Simulation summary

ordered Al0.25In0.75P0.75Sb0.25 (Pm) (uniaxial strain ε = +2.4% along [100]) was studied in HSE06, where its volume per atom equals 26 Å³ per atom.